Calculations on a slab of hexagonal wurtzite AlN(0001) in contact on both sides with the (0001) surface of short-circuited ruthenium electrodes (8 cation planes thick, hcp Ru strained to fit the film, abrupt single-domain model, with 1/3 N removed for each outermost cation at its top interface, polarized toward the top interface, at the interface that the polarization points toward) with r²SCAN+rVV10 (remark: not checked against measurements; the film reconstructed here) yield a distance between the film's outermost cation plane and the first electrode plane of 2.07 Å, a buckling Δz of the first electrode plane of 0.07 Å, an areal charge density σ of the nearer electrode half from Bader analysis of -11.22 e/nm², an avg. Bader charge, outermost film N of -2.47 e and a maximum protrusion of film nitrogen beyond the film's outermost cations of -1.10 Å.